YNi4Cu (space group F-43m, #216) | HSE06 (remark: without LO-TO splitting) | top optical phonon 338 cm⁻¹
CsRbCaCl4 (space group I4mm, #107), biaxial ε∥ = -2.4%, (001) plane | HSE06 | computed smallest direct gap 6.524 eV
Ba2MgCd3Ge4 (space group C222) | r²SCAN (remark: doubtful) | density of states within about 0.2 eV of the Fermi level 0.277 states/eV per atom
GeGaSbSe (space group P3m1, #156) | r2SCAN+rVV10 | hole mass (harmonic mean over directions) 0.232 m_e
ordered Ba2Si0.5Ge0.5S2Se2 (space group Pm, #6), ε = +1.5% along [010], all other strain components zero | r²SCAN | static permittivity 12.5
BaLaI5 (space group C2/c, #15) | PBEsol | volume 38.4 Å³ per atom
Gd3GaO (space group P-4m2, #115), at the lattice parameters of Gd3AlO | r²SCAN | density of states within about 0.4 eV of the Fermi level 0.555 states/eV per atom | largest spin moment on one atom 7.101 μB
In2PbBr2I2 (space group C2/m), +1.6% biaxial strain in the (100) plane | r²SCAN | volume 39.7 Å³ per atom